Computed values

- BeZnSe2 (010) (space group Pmc2_1, No. 26), 6.6 Å film: MACE-MPA-0 (machine-learned potential) E_surf 0.3 J/m^2